Computed values

crystal, space group, functional, remark, hole mass (harmonic mean over directions) [m_e]
YBiH₂O₄, "Pm, No. 6", DFT-r2SCAN, doubtful, 1.677